rhombohedral TiF3 by r2SCAN meta-GGA => site magnetic moment (max.) 0.72 μ_B, magnetization 0.20 T, energy gain of the FM state over the most stable alternative spin configuration 8 meV per magnetic atom
NbNiCl6 [P312] by r²SCAN+U (remark: the magnetic order is undecided) => site magnetic moment (max.) 1.65 μ_B, magnetization 0.00 T, energy gain of the FM state over the most stable alternative spin configuration -16 meV per magnetic atom
Co2Cs2O5 [C2/m] by r²SCAN+U => site magnetic moment (max.) 2.77 μ_B, magnetization 0.00 T, energy gain of the FM state over the most stable alternative spin configuration -466.3 meV per magnetic atom
La3MnN3 [Cmcm] by r2SCAN meta-GGA => site magnetic moment (max.) 2.97 μ_B, magnetization 0.00 T, absolute value of the spin polarization at EF 0.0 %, energy gain of the FM state over the most stable alternative spin configuration -40.3 meV per magnetic atom
FeBaO2 [Cmcm] by r²SCAN+U => site magnetic moment (max.) 3.34 μ_B, magnetization 0.00 T, energy gain of the FM state over the most stable alternative spin configuration -65 meV per magnetic atom
NiO2H [Cmc21] by HSE06 hybrid DFT => site magnetic moment (max.) 0.87 μ_B, magnetization 0.00 T, energy gain of the FM state over the most stable alternative spin configuration -3 meV per magnetic atom
VNiO3 [Cc] by r²SCAN+U => site magnetic moment (max.) 1.64 μ_B, magnetization 0.00 T, energy gain of the FM state over the most stable alternative spin configuration -13.6 meV per magnetic atom
Ti2FeBe [Fm-3m] by GGA-PBE => site magnetic moment (max.) 0.31 μ_B, magnetization 0.03 T, absolute value of the spin polarization at EF 4 %, energy gain of the FM state over the most stable alternative spin configuration 3 meV per magnetic atom
3R-Gd2CBr2 by r²SCAN+rVV10 => site magnetic moment (max.) 6.95 μ_B, magnetization 1.34 T, energy gain of the FM state over the most stable alternative spin configuration 0.0 meV per magnetic atom
Hf3Mn2O8 [R-3m] by GGA-PBE => site magnetic moment (max.) 3.86 μ_B, magnetization 0.00 T, energy gain of the FM state over the most stable alternative spin configuration -40 meV per magnetic atom
Ni2Ag3Li2F10 [I4/mmm] by r²SCAN+U => site magnetic moment (max.) 1.71 μ_B, magnetization 0.00 T, energy gain of the FM state over the most stable alternative spin configuration -64 meV per magnetic atom
GdGaAl3 [I4mm] by r2SCAN meta-GGA => site magnetic moment (max.) 7.19 μ_B, magnetization 0.00 T, absolute value of the spin polarization at EF 0.0 %, energy gain of the FM state over the most stable alternative spin configuration -25 meV per magnetic atom
HeMn2F6 [C2] by r²SCAN+U => site magnetic moment (max.) 3.32 μ_B, magnetization 0.81 T, absolute value of the spin polarization at EF 100 %, energy gain of the FM state over the most stable alternative spin configuration 12.6 meV per magnetic atom
CuBi2O4 [Pnnm] by r2SCAN meta-GGA => site magnetic moment (max.) 0.62 μ_B, magnetization 0.00 T, energy gain of the FM state over the most stable alternative spin configuration -8 meV per magnetic atom [experimental value: CuBi2O4 (P4/ncc): ordered moment = 0.63 μB (for Cu, very low temperature)]
Mn2NaAsTe [I4mm] by r²SCAN+rVV10 => site magnetic moment (max.) 3.96 μ_B, magnetization 0.00 T, energy gain of the FM state over the most stable alternative spin configuration -433.5 meV per magnetic atom
TiFeRa2O6 [R-3m] by r2SCAN meta-GGA => site magnetic moment (max.) 3.96 μ_B, magnetization 0.00 T, energy gain of the FM state over the most stable alternative spin configuration -8 meV per magnetic atom